DFT results

orthorhombic Nb4Cu3 (Cmmm), Nb-site Ta (Ta(Nb)) (15-fold site), 1 in 16 by HSE06 → energy of substitution -0.07 eV
rhombohedral IrAlF6 (R-3), Ir-site Rh (Rh(Ir)), 1 in 4 by mBEEF (remark: doubtful: it includes the strain energy of another functional's geometry) → energy of substitution -2.03 eV